First-principles data

* ScSbTe (Pnma), (010) surface, 8.1 Å film: HSE06 VBM depth below vacuum 4.87 eV
* antifluorite Rb2O (Fm-3m), (110) surface, 4.7 Å film: LDA VBM depth below vacuum 1.77 eV
* (100)-oriented HgZn4STe4 surface (Imm2), film thickness 6.4 Å: HSE06 VBM depth below vacuum 5.88 eV
* (110)-oriented Ag2HgGeS2Te2 surface (Fmm2), film thickness 9.0 Å: LDA (remark: doubtful: the cells may differ in a second way, such as a distortion that only some of them made, so their differences needn't come from the stated change) VBM depth below vacuum 5.36 eV
* (11-20)-oriented WTi2SiC4 surface (P3m1), film thickness 4.8 Å: HSE06 (remark: doubtful: this k-mesh is coarse for a metal) VBM depth below vacuum 4.29 eV
* Ga3Al2P3Sb2 (R3m), (11-20) surface, 4.0 Å film: PBEsol VBM depth below vacuum 5.40 eV
* (11-20)-oriented SrBeSbH surface (P3m1), film thickness 12.6 Å: r2SCAN+D3(BJ)-ATM VBM depth below vacuum 4.37 eV
* Cs2KI3 (cesium potassium iodide) (P-3m1), (11-20) surface, film thickness 7.9 Å: HSE12s VBM depth below vacuum 5.72 eV